r2SCAN+rVV10 run on hydroxylated monoclinic HfO2(-111) surface with terminal and bridging OH densities of 2.3 and 2.3 nm⁻², respectively, reaction O-W(NtBu)2(NMe2)* + H2O → O-W(NtBu)2(OH)* + HNMe2 (co-reactant's ligand exchange; following O-H* + W(NtBu)2(NMe2)2 → O-W(NtBu)2(NMe2)* + HNMe2; the grafted W is bonded to two O of the surface), slab model with a 1.31 nm² lateral cell finished: bond distance of the new W-O bond in the product state = 2.02 Å